[GGA-PBE] beta-Nb₂C: shear modulus G = 122 GPa, elastic modulus = 314 GPa
[r²SCAN] CrFeCoGe (I-4m2): shear modulus G = 91 GPa, elastic modulus = 230 GPa
[GGA-PBE] Sm5Ru2 (C2/c): shear modulus G = 22.6 GPa, elastic modulus = 60 GPa
[r²SCAN] La2GaPS6 (Pc): shear modulus G = 23 GPa, elastic modulus = 60 GPa
[r²SCAN] AuPtK₃C₄ (P6₃mc, no. 186): shear modulus G = 16 GPa, elastic modulus = 41 GPa
[r2SCAN+rVV10] Li2La2Ti3O10 (I4/mmm): shear modulus G = 81 GPa, elastic modulus = 201 GPa
[GGA-PBE] Heusler SnPd₂Dy: shear modulus G = 21 GPa, elastic modulus = 59 GPa
[r²SCAN] BeSrGe (P6̄m2, no. 187): shear modulus G = 47 GPa, elastic modulus = 110 GPa
[r²SCAN] Ti2CoNi (Fm-3m): shear modulus G = 59.5 GPa, elastic modulus = 159 GPa
[GGA-PBE] BeIr (P2₁3, no. 198): shear modulus G = 86 GPa, elastic modulus = 231 GPa
[r2SCAN+rVV10] Ag3Au2In5Se10 (P1): shear modulus G = 11 GPa, elastic modulus = 31 GPa
[r²SCAN] ordered Zr₀.₅Ti₀.₅In (P4/mmm, no. 123): shear modulus G = 56 GPa, elastic modulus = 140 GPa
[r2SCAN+rVV10] Ca₂P₂S₆ (P2₁/c, no. 14): shear modulus G = 22 GPa, elastic modulus = 56 GPa
[r2SCAN+U] Fe₂BP₃O₁₂ (P6₃/m, no. 176): shear modulus G = 47 GPa, elastic modulus = 117 GPa
[r²SCAN] Ir₂SrS₄ (Fd3̄m, no. 227): shear modulus G = 19 GPa, elastic modulus = 53 GPa
[r²SCAN] Be₂YLiO₄ (I4̄, no. 82): shear modulus G = 76 GPa, elastic modulus = 196 GPa
[r²SCAN] HfTcP (P-62m): shear modulus G = 122 GPa, elastic modulus = 311 GPa
[r²SCAN] CsBSe3 (P21/c): shear modulus G = 8 GPa, elastic modulus = 20 GPa
[r²SCAN] VB (Pnma, no. 62), no spin: shear modulus G = 251 GPa, elastic modulus = 582 GPa
[r2SCAN+rVV10] ThCu₂Ba₂Se₅ (C2/m, no. 12): shear modulus G = 27 GPa, elastic modulus = 70 GPa
[r2SCAN+rVV10] PdCaF₄ (I4/mcm, no. 140), no spin: shear modulus G = 35.5 GPa, elastic modulus = 94.1 GPa
[r²SCAN] CaEr2O4 (Fd-3m): shear modulus G = 51 GPa, elastic modulus = 136 GPa
[r²SCAN] AlBeNaO₃ (Cc, no. 9): shear modulus G = 77.7 GPa, elastic modulus = 197 GPa
[r²SCAN] W₂HfO₆ (P4₂/mnm, no. 136): shear modulus G = 100 GPa, elastic modulus = 264 GPa